First-principles data

When VAsO4 (space group Pbcn, #60) is calculated with DD-r²SCANH with spin-orbit coupling, the calculated band gap is 4.65 eV.
When ScSbO4 (space group Cmmm, #65) is calculated with r2SCAN, the depth of the self-trapped hole's level is 0.87 eV, the hole self-trapping energy is 0.16 eV and the depth of the level of a hole self-trapped on O is 0.87 eV.
When the (101) surface plane of MgZn4Te5 (space group I-4m2, #119) is calculated with r²SCAN+rVV10, the surface energy is 0.50 J/m².
When InGeSe3 (space group P-31m, #162) (carriers: holes) is calculated with HSE06 with spin-orbit coupling where it matters, at 300 K, the density-of-states mass of the holes in HSE06 is 1.80 mₑ.
When Sc2PdAg (space group P4/mmm, #123) is calculated with r2SCAN, the calculated band gap is 0.00 eV.
When the (10-12) surface of CeAl2Ge2 (space group P-3m1) is calculated with r²SCAN+rVV10, the surface energy is 0.91 J/m².
We ran r²SCAN+rVV10 on AgHg2BSe4 (space group I-4) and found that its volume is 23.8 Å³ per atom.
When Ag12Zn12In11IrSe36 (space group P1, #1) is calculated with r²SCAN+rVV10, the bulk modulus is 57 GPa.